Computed values

compound & space group & theory & result \\
\hline
tetragonal AgPt₃La₂As₄ & P4̄m2, no. 115 & DFT (r2SCAN) & total DOS at the Fermi energy calculated with SOC 0.27 per eV per atom \\
tetragonal Al₄Ir₅Ta & P4/mmm, no. 123 & DFT (r2SCAN) & total DOS at the Fermi energy calculated with SOC 0.18 per eV per atom; cohesive energy with SOC 6.35 eV/atom \\